Simulation summary

formula  system  theory  remark  result
gas-phase reaction Zn(iBu)Cl → ZnCl + iBu  -  a collision-limit estimate on PBE0-D3(BJ)  not checked against measurements  log10 of an upper bound on the high-pressure rate constant in s⁻¹ at 200 °C -12.5; log10 of an upper bound on the high-pressure rate constant in s⁻¹ at 300 °C -7.0; log10 of an upper bound on the high-pressure rate constant in s⁻¹ at 400 °C -3.1
gaseous MnH2  name: manganese dihydride  binary-encounter-Bethe (BEB) theory on Hartree-Fock orbitals with an ωB97M-V threshold  not checked against measurements; Hartree-Fock's electronic state may differ from DFT's  k<sub>iz</sub> (Maxwellian, T<sub>e</sub> = 2 eV) 2.1e-16 m³/s; k<sub>iz</sub> (Maxwellian, T<sub>e</sub> = 3 eV) 1.6e-15 m³/s; k<sub>iz</sub> (Maxwellian, T<sub>e</sub> = 5 eV) 9e-15 m³/s; k<sub>iz</sub> (Maxwellian, T<sub>e</sub> = 10 eV) 4e-14 m³/s
lone Cu ad-atom on Ta(110)  -  DFT-PBEsol  the same calculation in r2SCAN+rVV10 missed its lab check on metal adatoms  adatom adsorption energy E<sub>ads</sub> (gas-phase atom as zero, negative if bound) -4.018 eV
oxygen vacancy in TaN(001)/amorphous Al<sub>2</sub>O<sub>3</sub>/TaN(001) capacitor stack with 4.8 nm⁻² of additional oxygen  in a-Al<sub>2</sub>O<sub>3</sub>, 4.1 Å from the outermost atomic plane of the electrode at interface 1, coordinated by 3 Al, 8.0×10¹³ cm⁻²  hybrid DFT (HSE06)  one site in one model; includes a wider rearrangement of the stack; only its sign was checked against measurements  change in n-type Schottky barrier height, ΔSBH_n (positive with rising EWF) -0.06 eV
diamond cubic Si  substitutional Pd, most stable configuration of each charge state  DFT (r2SCAN)  the spin is unsure  defect relaxation volume in charge state -1 at E<sub>F</sub> = E<sub>VBM</sub> -1.9 Å3; trace of the relaxation volume tensor for q = -1, E<sub>F</sub> at the CBM 0.9 Å3; minimum dE_f/dε over defect orientations for biaxial tensile strain in the (001) plane, q = -1, E<sub>F</sub> at the VBM -105 meV/%; maximum dE_f/dε over defect orientations for biaxial tensile strain in the (001) plane, q = -1, E<sub>F</sub> at the VBM 74 meV/%; rate of change of the formation energy with uniaxial-stress tensile strain along [110], q = -1, Fermi energy at the valence band edge, lowest value over orientations -98 meV/%; maximum strain derivative of the defect formation energy over orientations, uniaxial tension along [110], charge state -1, Fermi level at the VBM 35 meV/%
the reaction CH2CHCCH* + O* → CHCHCCH* + OH* on Rh(211)  -  optB88-vdW//rev-vdW-DF2  the same calculation in rev-vdW-DF2 missed its lab check  barrier height from the separately adsorbed reactants 1.35 eV
initially bare monoclinic ZrO2(-111), after adsorbing 3.0 HF per nm²  1.33 nm² cell  r2SCAN+rVV10  a rebuilt layer, which a real surface needn't reach  mean net atomic charge (Bader) of added F with 1 Zr neighbours -0.78 e; d(F-Zr), mean for added F bonded to 1 Zr 2.047 Å
gas-phase dissociation IrMe(CO)4 → Ir(CO)4 + CH3  -  PBE0-D3(BJ)//ωB97X-D3(BJ)  not checked against measurements  bond dissociation energy D_0 2.21 eV
an extra Ag atom in amorphous SiO2  charge -1, mean over cells' lowest sites  DFT (r2SCAN)  a learned potential made the glass  Bader charge of Ag -0.04 e; net spin moment 0 μ_B
polar orthorhombic (Pca21) HfO2 with Ti on 3.12% of the cation sites  stress-free, one quasi-random Hf31TiO64 cell, uniform polarization reversal through the tetragonal structure  DFT (LDA)  the same calculation in r2SCAN+rVV10 missed its lab check; real films switch at far lower fields  intrinsic coercive field for forward switching, from the steepest slope of the energy path 18.6 MV/cm; homogeneous-switching coercive field from the path's steepest slope, backward 18.5 MV/cm
Ge2O≡Si• center near the interface of HfO<sub>2</sub>/SiO<sub>2</sub> with Si<sub>0.75</sub>Ge<sub>0.25</sub>(001) coherently strained to Si  0.4 Å into the Si0.75Ge0.25 from interface 4, the lower (001) face of Si0.75Ge0.25 against SiO2, total charge 0, reaction: Si-H + H2O → Si-OH + H2  HISS  one path at one site in one model; more than one step, with one saddle converged; not checked against measurements  TS energy vs. isolated neutral passivated site + H<sub>2</sub>O(g) 1.33 eV
lone W ad-atom on Cu(110)  -  RPBE  the same calculation in r2SCAN+rVV10 missed its lab check on metal adatoms; the adatom is metastable, as it's lower once it enters or rearranges the surface; functionals disagree on its spin  adatom adsorption energy E<sub>ads</sub> (gas-phase atom as zero, negative if bound) -3.504 eV
isolated neutral Li–Sb atom pair  for the lowest state found, signed by the polarity of the antimony end  scalar-relativistic r2SCAN  -  permanent dipole moment (PDM) at R = 0.35 Å -0.22 D; permanent dipole moment (PDM) at R = 0.4 Å -0.27 D; permanent dipole moment (PDM) at R = 0.45 Å -0.43 D; permanent dipole moment (PDM) at R = 0.5 Å -0.77 D; permanent dipole moment (PDM) at R = 0.6 Å -1.64 D; permanent dipole moment (PDM) at R = 0.7 Å -1.63 D
wurtzite GaN  Co at an interstitial site, charge +2, spin 3/2, about C3v symmetry, nucleus: Ga with 4 N at 1.90 to 2.02 Å and 1 Co at 2.58 Å, 2.58 Å from the atom with the most spin, mean of 3 alike  PBEsol on HSE06 geometries  the sign means little, as η is near 1  C<sub>Q</sub>(⁶⁹Ga) -26.1 MHz
oxygen vacancy in TiN(001)/amorphous ZrO<sub>2</sub>/TiN(001) capacitor stack with 5.2 nm⁻² of additional oxygen  1.9 Å from the outermost atomic plane of the electrode at interface 1, coordinated by 1 Ti and 2 Zr, 8.6×10¹³ cm⁻²  DFT (r2SCAN)  one site in one model; only metastable here; includes a wider rearrangement of the stack; only its sign was checked against measurements  change in n-type Schottky barrier height, ΔSBH_n (positive with rising EWF) -0.20 eV
isolated neutral Ru–Cd atom pair  head-on impact, CM-frame energies, lowest electronic state obtained  scalar-relativistic ωB97M-V  not checked against measurements  r<sub>min</sub>(E = 1000 eV) 0.700 Å; r<sub>min</sub>(E = 3000 eV) 0.502 Å